First-principles data

We ran r2SCAN+rVV10 with HSE06 band edges on the 2D heterostructure MoS₂/PbFI (remark: this method failed a lab check: barrier for holes) and found that its VBO (PbFI relative to MoS₂) is -0.754 eV.
We ran r2SCAN+rVV10 on Pbcn W2C(010) on P42/mnm IrO2(100) and found that its interfacial work of separation is 4.84 J m⁻², its minimum interfacial distance is 1.96 Å and its contact potential difference Φ(W₂C) − Φ(IrO₂) is -1.36 eV.
When P3121 BeF2(10-10) on R-3c Al2O3(01-12) is calculated with r2SCAN+rVV10, the interfacial work of separation is 2.31 J m⁻², the minimum interfacial distance is 1.56 Å and the interfacial dipole energy is 1.12 eV.
We ran r2SCAN+rVV10 on cubic TiN(100) with a monoclinic HfTe₃(001) overlayer and found that its interfacial work of separation is 1.16 J m⁻², its minimum interfacial distance is 2.92 Å and its contact potential difference Φ(HfTe₃) − Φ(TiN) is 2.07 eV.